Calculated properties

We ran transition-state theory on r²SCAN+rVV10 on bis(cyclopentadienyl)ruthenium adsorbed on a full inhibitor layer of (dimethylamino)trimethylsilane (bound by SiMe3(NMe2) + H* → SiC3H9* + C2H7N; 2.8 per nm²) on non-crystalline SiO2 with 4.1 surface OH groups per square nanometer (1.45 nm² cell) (remark: not checked against measurements; one patch of a glass that a learned potential made; the slab has a lower form; with estimated vibrations) and found that its Arrhenius activation energy of molecular desorption at 250 °C is 0.42 eV, its log10(A_des / s⁻¹) for molecular desorption at 250 °C is 16.3, its log10 of the rate constant for non-dissociative desorption in s⁻¹ at 150 °C is 11.2, its log10 of the rate constant for non-dissociative desorption in s⁻¹ at 250 °C is 12.2 and its log10 of the rate constant for non-dissociative desorption in s⁻¹ at 350 °C is 12.8.